Simulation summary

Crystal  Space group  Theory  Shear modulus (Hill average) [GPa]  Young's modulus (Hill average) [GPa]  Elastic constant C11 [GPa]  Elastic constant C12 [GPa]  Elastic constant C13 [GPa]  Elastic constant C33 [GPa]
FeCo3Ga4  P4/mmm  PET-OMat-S (machine-learned potential)  70.70  186.8  224.9  153.8  142.2  237.5
CoPt5  P4/mmm  EAM (force field)  67.93  188.0  381.6  210.1  236.7  300.5